formula  space group  theory  lowest zone-centre optic mode frequency (negative when imaginary) [1/cm]  orientationally averaged electronic relative permittivity εr,∞  static refractive index n(0) averaged over directions  birefringence n∥ − n⊥ relative to the optic axis
NaSr2Nb3O10  P4/mmm  PBEsol  -114.0  4.512  2.124  -0.229